Simulation summary

AlHO₂ in Pmn2₁ (at 10 GPa) was studied in DFT (PBE) (remark: doubtful), where its minimum first-shell distance around O equals 1.070 Å and its distance from O to its farthest first-shell neighbor equals 1.395 Å.